Simulation summary

a-InGaZnO (In:Ga:Zn = 1:3:6), O atom (neighbours Ga at 1.87 Å (which has 3 O), Zn at 1.89 Å (3 O), Zn at 1.91 Å (4 O); 2.96 Å from the defect) at an O vacancy (charge +1; the missing O was bonded to 1 Ga and 3 Zn; nearest metals Zn at 1.8 Å, Ga at 1.8 Å, Zn at 2.4 Å, Zn at 2.7 Å and Zn at 3.3 Å) | DFT (r2SCAN) (remark: a learned potential made the glass; this form is never the stable one in HSE06) | s contribution to the local spin moment in the PAW sphere 0.006 electrons | p-projected spin density integrated over the atomic PAW sphere 0.044 electrons
bare Co(0001), reaction MoO2Cl2 → MoO2Cl* + Cl* at a full inhibitor layer of acetylacetone (enol) (bound by Hacac → C5H7O2* + ½ H2; 2.7 per nm²), 1.47 nm² cell, gas at 10 Pa | transition-state theory on r2SCAN+rVV10 (remark: not checked against measurements; from a constrained structure, not a true saddle; the adsorbed precursor is ionized, so this holds only at about one per cell; the product can fall back, so it assumes a further step that takes 1 s; the top may be a constrained point on the way into the layer; with estimated vibrations) | log10 of the net turnover frequency in s⁻¹ at 250 °C, neglecting competing reactions -8.7 | log10 of the net turnover frequency in s⁻¹ at 400 °C, neglecting competing reactions -9.8 | log10 of the net turnover frequency in s⁻¹ at 550 °C, neglecting competing reactions -10.4
abstraction TiBr4(g) + CH3(g) → TiBr3(g) + CH3Br(g) | ωB97X-D3(BJ) | reacting Ti-Br bond length in reactant 1 2.30 Å | Mayer's bond order for the reacting titanium-bromine bond in the first-listed reactant 1.24 | Hirshfeld partial charge on the Ti atom of the first reactant 0.30 e
amorphous Si4O5N2, reaction Si-N + H2O → Si-OH + H-N of one molecule with one Si-N bond, at one 1.75 Å bond picked for a low transition state, with the attacked Si bonded to 2 O and 2 N, and the leaving N to 3 Si at angles of 115° and 129° to the bond | rev-vdW-DF2 on r2SCAN+rVV10 geometries (remark: the same calculation in r2SCAN+rVV10 missed its lab check on reaction energies; a learned potential made the glass; the attacked bond doesn't fully break) | energy change on reaction, starting from the free gas and the gas-free glass (negative when favoured) -0.32 eV
clean GaN(10-10), reaction B(C2H5)3(g) → B(C2H5)2* + C2H5* (dissociative adsorption; B(C2H5)2 goes to the N atom and C2H5 to the Ga atom) at two top atoms that surface each other across a trough (bare Ga and bare N), 1.32 nm² cell | r2SCAN+rVV10 | bond distance of the new B-N bond in the product state 1.49 Å | bond distance of the new C-Ga bond in the product state 1.99 Å
the gas-phase reaction Hf(NMe2)4(OH2) → Hf(NMe2)4 + H2O | PBE0-D3(BJ) (remark: not checked against measurements; a species has a lower, rearranged form) | bond-breaking enthalpy at 298 K 27.4 kJ/mol | ΔrS(298 K, 1 bar) 149 J/(mol K)
Ge-doped polar orthorhombic ZrO2 (Pca2₁) with Ge on 6.25% of cation sites, (001) film, in-plane biaxial strain +2%, a single quasi-random Zr30Ge2O64 configuration | DFT-LDA (remark: not checked against measurements) | unit-cell parameter a 5.333 Å | b-axis lattice parameter 5.098 Å | lattice constant c 4.955 Å
clean (110) facet of Mo, bis(dimethylamino)dimethylsilane adsorbed, in-plane cell area 1.12 nm² | transition-state theory on rev-vdW-DF2//r2SCAN+rVV10 (remark: this method missed its lab check on desorption; crowded by its periodic images) | Arrhenius activation energy for molecular desorption (250 °C) 1.58 eV | log10 k_des (k_des in s⁻¹) for desorption of the intact molecule at 150 °C 2.6 | log10 k_des (k_des in s⁻¹) for desorption of the intact molecule at 250 °C 6.2 | log10 k_des (k_des in s⁻¹) for desorption of the intact molecule at 350 °C 8.7 | log10 k_des (k_des in s⁻¹) for desorption of the intact molecule at 450 °C 10.4